| Crystal | System | Theory | Ionization energy [eV] |
|---|---|---|---|
| ordered Ga<sub>0.5</sub>Al<sub>0.5</sub>N | (11-20) film, approx. thickness 8 Å, Sc instead of the outermost Al | PBEsol | 4.47 |